{"compound": "In5P2As2Sb (010)", "space_group": "Cm, #8", "system": "8.6 Å thick film", "method": "HISS", "electron affinity (EA) [eV]": 3.70}
{"compound": "AgIn5Te8", "space_group": "P-42m", "system": "Cl substituting for Te (next to 3 In), 1 in 16", "method": "r²SCAN+D3(BJ)", "calculated electronic gap between occupied and empty levels [eV]": 0.000}
{"compound": "Ba3LaS4", "space_group": "P2/c, #13", "method": "HSE06 hybrid DFT", "density of states within about 0.4 eV of the Fermi energy [states/eV per atom]": 0.256}
{"compound": "Ba2MgMoO6", "space_group": "Fm-3m", "system": "Zn substituting for Mg, 1 in 4", "method": "HSE06 hybrid DFT", "remark": "doubtful: it includes the strain energy of another functional's geometry", "substitution energy E_sub [eV]": 2.94}
{"compound": "CoAg2Al2", "space_group": "I4mm, #107", "system": "Cd_Al center (12-fold site), 1-in-10 replacement", "method": "TM", "density of states within about 0.4 eV of the Fermi energy [states/eV per atom]": 0.441, "spin polarization near the Fermi level [%]": -15.76, "largest atomic spin magnetic moment [μB]": 0.857}
{"compound": "In2Al3N5 (100)", "space_group": "C2, #5", "system": "3.6 Å thick film", "method": "r2SCAN meta-GGA", "valence band maximum below the vacuum level [eV]": 5.10}
{"compound": "VRh2Pt (100)", "space_group": "Ama2, #40", "system": "4.3 Å thick film", "method": "GGA-PBEsol", "density of states within about 0.2 eV of the Fermi energy [states/eV per atom]": 1.423}
{"compound": "HfTaS2Se2", "space_group": "C2/m", "system": "sheet, 1 layer", "method": "DFT-LDA", "density of states within about 0.2 eV of the Fermi energy [states/eV per atom]": 0.397}
{"compound": "ScTiCo2", "space_group": "P4/mmm, #123", "system": "Nb_Sc center, 1-in-8 replacement", "method": "GGA-PBEsol", "a-axis length [Å]": 2.981, "c-axis lattice parameter [Å]": 6.127, "average of the 14 shortest interatomic distances from the doping site [Å]": 2.793, "lattice volume change on a per-atom basis [%]": -0.399}
{"compound": "Be2SnSiSb2As2", "space_group": "P1, #1", "method": "PBEsol0", "calculated bandgap energy [eV]": 1.29}
{"compound": "RuPt2CuAl2", "space_group": "P-4m2, #115", "system": "neutral Al_i center, 24-site supercell", "method": "HSE06 hybrid DFT", "density of states within about 0.4 eV of the Fermi energy [states/eV per atom]": 0.401}
{"compound": "GdNbO4 (gadolinium niobate)", "space_group": "P2/c, #13", "system": "(010) surface plane, 10.9 Å thick film", "method": "HSE06 hybrid DFT", "magnetic moment [μ_B/atom]": 1.17}